Calculated properties

| Formula | Symmetry | System | Functional | Remark | Result |
|---|---|---|---|---|---|
| Lu-Au compound LuAu$_3$ | Pmmn, #59 | - | RPBE | −0.05 eV on another face | O adsorption energy (RPBE) 0.24 eV |
| L12 Ir$_3$Ti | - | (111) surface plane | RPBE | - | O adsorption energy (RPBE) -0.34 eV; N adsorption energy (RPBE) -1.08 eV; difference in energy of adsorption (N minus O) at the GGA-RPBE level -0.738 eV |
| LiSb$_2$Te$_4$ | R$\bar{3}$m, #166 | (0001) surface plane | RPBE | - | O adsorption energy (RPBE) 2.03 eV |
| tin selenide (Sn$_2$Se$_3$) | P$\bar{3}$m1, #164 | (0001) surface plane | RPBE | - | O adsorption energy (RPBE) 2.20 eV; CO adsorption energy (RPBE) -0.01 eV; E$_{ads}$(O) − E$_{ads}$(CO) (RPBE) 2.22 eV |
| Ca-Cu-Ag compound Ca$_2$CuAg | Amm2, #38 | (111) surface plane | RPBE | - | O adsorption energy (RPBE) -1.44 eV |
| B2 CoAl | Pm-3m | (110) surface | RPBE | - | O adsorption energy (RPBE) -0.39 eV; N adsorption energy (RPBE) 0.05 eV; difference in energy of adsorption (N minus O) at the GGA-RPBE level 0.445 eV |
| Zr-Fe-Ir compound Zr$_2$Fe$_3$Ir | P6$_3$/mmc, #194 | (11$\bar{2}$0) surface plane, slab: large | RPBE | - | O adsorption energy (RPBE) -2.497 eV |
| Hf-Nb-Mo compound HfNb$_2$Mo | Immm, #71 | - | RPBE | −2.70 eV on another face | O adsorption energy (RPBE) -2.309 eV |
| Fe-Co-Al compound FeCo$_2$Al$_2$ | I4/mmm, #139 | (110) surface plane, slab: large | RPBE | - | O adsorption energy (RPBE) -0.718 eV |
| yttrium titanium nitride (YTi$_4$N$_5$) | R$\bar{3}$m, #166 | (10$\bar{1}$10) surface plane | RPBE | - | O adsorption energy (RPBE) -1.135 eV |
| Co-Al compound Co$_7$Al$_3$ | C2/m, #12 | (101) surface plane | RPBE | - | O adsorption energy (RPBE) -0.06 eV; N adsorption energy (RPBE) -0.41 eV; difference in energy of adsorption (N minus O) at the GGA-RPBE level -0.351 eV |
| Fe11Co5 | P4/mmm | (110) surface | RPBE | - | O adsorption energy (RPBE) -0.655 eV |
| Fe3Sn7 | Im-3m | (100) surface | RPBE | relaxed again into space group I4/mmm | O adsorption energy (RPBE) 0.71 eV; CO adsorption energy (RPBE) -1.68 eV; E$_{ads}$(O) − E$_{ads}$(CO) (RPBE) 2.39 eV |
| hafnium carbide (Hf$_4$C$_3$) | C2/c, #15 | (001) surface plane | RPBE | - | O adsorption energy (RPBE) -2.82 eV |
| nickel rhodium germanide (NiRhGe) | Pnma, #62 | (210) surface plane | RPBE | - | O adsorption energy (RPBE) 0.68 eV; OH adsorption energy (RPBE) 0.08 eV; E$_{ads}$(O) − E$_{ads}$(OH) (RPBE) 0.59 eV |
| zirconium cobalt nitride (Zr$_4$Co$_2$N) | Fd$\bar{3}$m, #227 | (110) surface plane, slab: large | RPBE | - | O adsorption energy (RPBE) -2.52 eV |
| Cs$_2$GeSb$_4$Zn$_3$ | C222, #21 | (010) surface plane | RPBE | relaxed again to a volume 10% larger than its try's | O adsorption energy (RPBE) 0.67 eV |
| 413 MAX phase AlN$_3$Ti$_4$ | - | (10$\bar{1}$0) surface plane | RPBE | - | O adsorption energy (RPBE) -2.275 eV |
| TaW8 | I4/mmm | - | RPBE | −1.74 eV on another face | O adsorption energy (RPBE) -2.02 eV |
| Cr3Si-type Mo$_3$Si | - | (100) surface plane | RPBE | - | O adsorption energy (RPBE) -1.29 eV; C adsorption energy (RPBE) 1.72 eV; difference in energy of adsorption (C minus O) at the GGA-RPBE level 3.01 eV |
| TiNb3Sn2C2 | P3m1 | (0001) surface | RPBE | - | O adsorption energy (RPBE) -2.823 eV |
| calcium rhodium boride (CaRh$_2$B$_2$) | Fddd, #70 | (001) surface plane, slab: large | RPBE | - | O adsorption energy (RPBE) -0.57 eV |
| Fe-Co compound FeCo$_2$ | P4/mmm, #123 | (110) surface plane | RPBE | - | O adsorption energy (RPBE) -0.375 eV |
| LaMg2Ni9 | R-3m | (0001) surface, slab: large | RPBE | - | O adsorption energy (RPBE) -0.93 eV; OH adsorption energy (RPBE) -0.83 eV; E$_{ads}$(O) − E$_{ads}$(OH) (RPBE) -0.10 eV |
| body-centered cubic Nb | - | (321) surface plane, slab: large | RPBE | - | O adsorption energy (RPBE) -2.056 eV |
| Ta4CoNi | I422 | (211) surface, slab: large | RPBE | - | O adsorption energy (RPBE) -2.41 eV |
| Co-Fe-Al compound Co$_2$FeAl | Fm$\bar{3}$m, #225 | (110) surface plane | RPBE | - | O adsorption energy (RPBE) -0.45 eV; C adsorption energy (RPBE) 1.48 eV; difference in energy of adsorption (C minus O) at the GGA-RPBE level 1.929 eV |
| ZrAu3 | Pmmn | (100) surface, slab: large | RPBE | - | O adsorption energy (RPBE) -0.69 eV |
| La$_5$Sb$_4$Te | Immm, #71 | - | RPBE | - | O adsorption energy (RPBE) -0.60 eV; CO adsorption energy (RPBE) -0.38 eV; E$_{ads}$(O) − E$_{ads}$(CO) (RPBE) -0.22 eV |
| MnCoP2 | Pmc21 | (102) surface, slab: large | RPBE | - | O adsorption energy (RPBE) 0.02 eV |
| Mn-Fe-Co compound Mn$_3$FeCo$_4$ | P4/mmm, #123 | (001) surface plane | RPBE | - | O adsorption energy (RPBE) -0.80 eV; C adsorption energy (RPBE) 1.00 eV; difference in energy of adsorption (C minus O) at the GGA-RPBE level 1.81 eV |
| Zr3AlN | Cmcm | (130) surface | RPBE | - | O adsorption energy (RPBE) -2.747 eV |